{"formula": "(100)-oriented ThCr2Si2-type Co₂SrSi₂ surface", "case": "7.8 Å film", "xc": "r2SCAN meta-GGA", "surface energy [J/m2]": 1.54}
{"formula": "RhCrTa₄", "sg": "P2/m, No. 10", "xc": "r2SCAN meta-GGA", "volume [Å³/atom]": 16.2}
{"formula": "Sn₂Pb₅TlS₄Se₄", "sg": "P1̄, No. 2", "case": "far pair", "xc": "r2SCAN meta-GGA", "lattice constant a [Å]": 9.496, "lattice constant b [Å]": 9.486, "lattice constant c [Å]": 11.37, "shortest distance between the two Tl atoms [Å]": 7.308}
{"formula": "Pd₅CoFe₄Ni₄", "sg": "Pm, No. 6", "xc": "EAM (force field)", "volume [Å³/atom]": 12.7}
{"formula": "A15 CoV₃", "case": "Al_V defect, 1 in 24", "xc": "r2SCAN meta-GGA", "density of states within about 0.4 eV of the Fermi level [states/eV per atom]": 0.875}
{"formula": "Ti4Ni7Ge6", "sg": "Im-3m", "case": "Zn substituting for Ni (6-fold site), 1 in 14", "xc": "LDA (VWN)", "density of states within about 0.4 eV of the Fermi level [states/eV per atom]": 0.871}
{"formula": "L12 Au₃Pt", "xc": "EAM (force field)", "volume [Å³/atom]": 17.2}
{"formula": "MoZrN₂", "sg": "Pnma, No. 62", "case": "O_N defect (next to 3 Mo and 3 Zr), 1 in 16", "xc": "DFT-LDA", "remark": "doubtful: it includes the strain energy of another functional's geometry", "substitution energy [eV]": -1.30}
{"formula": "(0001)-oriented In₂Te surface", "sg": "P3̄m1, No. 164", "case": "5.5 Å film", "xc": "WC", "remark": "doubtful: it includes the strain energy of another functional's geometry", "surface energy [J/m2]": 0.36}
{"formula": "VNb₃Te₈", "sg": "R3̄m, No. 166", "case": "2D form, 1 layer", "xc": "HSE06+D3(BJ)", "remark": "not the ground state; doubtful: it includes the strain energy of another functional's geometry", "energy of formation [eV/atom]": -0.27}
{"formula": "LiYS2", "sg": "I41/amd", "case": "neutral O interstitial, 32-atom cell", "xc": "MS-B86bl", "calculated widest gap near the Fermi level [eV]": 2.475, "calculated gap between filled and empty levels [eV]": 2.475}
{"formula": "Ga7P4As3", "sg": "Cm", "case": "Ge substituting for As (site 2 of 3), 1 in 9", "xc": "DFT-LDA", "remark": "doubtful: it includes the strain energy of another functional's geometry", "substitution energy [eV]": 1.18}
{"formula": "(100)-oriented TiSrN₂ surface", "sg": "P4/nmm, No. 129", "case": "5.8 Å film", "xc": "HSE06 hybrid DFT", "surface energy [J/m2]": 1.37}
{"formula": "(100)-oriented Ga₂Nb₂Hf surface", "sg": "P4/mbm, No. 127", "case": "14.0 Å film", "xc": "HSE06 hybrid DFT", "work function [eV]": 3.92}
{"formula": "(001)-oriented MnCuSrTe₃ surface", "sg": "P2₁/m, No. 11", "case": "9.0 Å film", "xc": "PBEsol+DMFT", "largest lasting moment of a d shell in the paramagnet [μB]": 4.150, "largest instantaneous moment of a d shell [μB]": 4.231}
{"formula": "Ba₃Na₃AsSb₂", "sg": "P6̄2m, No. 189", "xc": "BEEF-vdW", "hole mass (harmonic mean over directions) [m_e]": 0.281}
{"formula": "(001)-oriented ordered Ga₀.₅Al₀.₅P surface", "sg": "P2/m, No. 10", "case": "19.4 Å film", "xc": "TASK", "ionization energy [eV]": 4.83}
{"formula": "fcc iron", "expt.": "a = 3.646 Å (γ (fcc), high-temperature phase, stable 911-1388 °C)", "xc": "r2SCAN meta-GGA", "lattice constant a [Å]": 3.653}
{"formula": "hexagonal gallium sesquisulfide", "sg": "P6₁, No. 169", "case": "In_Ga defect (site 2 of 2), 1 in 12", "expt.": "undoped Ga2S3 (Cc): band gap = 3.2 eV", "xc": "r²SCAN0", "calculated widest gap near the Fermi level [eV]": 3.816, "calculated gap between filled and empty levels [eV]": 3.816}
{"formula": "Ti₆NbZrSi₈", "sg": "P2/m, No. 10", "case": "neutral V_Ti defect (site 3 of 4), 32-atom cell", "xc": "PBEsol+DMFT", "largest lasting moment of a d shell in the paramagnet [μB]": 0.149, "largest instantaneous moment of a d shell [μB]": 1.697}
{"formula": "(110)-oriented Ga₂Pd₂PtRh surface", "sg": "Pmc2₁, No. 26", "case": "3.6 Å film", "xc": "r²SCAN+SOC", "work function [eV]": 4.82}
{"formula": "NiCo₅Fe₆", "sg": "P3̄m1, No. 164", "xc": "EAM (force field)", "bulk modulus [GPa]": 178}
{"formula": "manganese(II) sulfide", "sg": "I4̄m2, No. 119", "expt.": "MnS (α, Fm-3m): ordered moment = 5 μB (for Mn, 4.2 K)", "xc": "r2SCAN meta-GGA", "largest spin moment on one atom [μB]": 4.146}
{"formula": "(101)-oriented ScLa₄ surface", "sg": "I4/mmm, No. 139", "case": "10.7 Å film", "xc": "HSE06 hybrid DFT", "density of states within about 0.2 eV of the Fermi level [states/eV per atom]": 1.284}
{"formula": "BiGaTe₂", "sg": "R3̄m, No. 166", "xc": "PET-MAD-S 1.6 (machine-learned potential)", "volume [Å³/atom]": 30.9}
{"formula": "rubidium silver bismuth chloride", "sg": "I4/m, No. 87", "xc": "SG4", "mean electronic relative permittivity": 3.833, "long-wavelength refractive index (mean over directions)": 1.958, "birefringence (extraordinary less ordinary index)": 0.022}
{"formula": "Mg5Zn3", "sg": "C2/m", "case": "Ga substituting for Zn (next to 8 Mg and 4 Zn), 1 in 12", "xc": "HSE06 hybrid DFT", "remark": "doubtful", "substitution energy [eV]": -0.09}
{"formula": "(101̄0)-oriented AlGa₂Zr₆ surface", "sg": "P6̄2m, No. 189", "case": "13.0 Å film", "xc": "HSEsol", "calculated band gap [eV]": 0.00}
{"formula": "(100)-oriented Ag₂MgGeS₄ surface", "sg": "I4̄, No. 82", "case": "14.1 Å film", "xc": "vdW-DF3-opt2", "remark": "doubtful: it includes the strain energy of another functional's geometry", "surface energy [J/m2]": 0.70}
{"formula": "MgCa₂BaSi₂O₈", "sg": "P3̄, No. 147", "case": "Sb_Si defect, 1 in 6", "xc": "GGA-PBEsol", "calculated widest gap near the Fermi level [eV]": 2.401, "calculated gap between filled and empty levels [eV]": 0.448}
{"formula": "BaV2O6", "sg": "C222", "case": "Ge substituting for V (site 1 of 2), 1 in 6", "xc": "LDA+U", "net spin moment of the cell [μB]": 1, "largest spin moment on one atom [μB]": 0.455}
{"formula": "InSbGeTe4", "sg": "R3m", "xc": "rev-vdW-DF2", "volume [Å³/atom]": 30.4}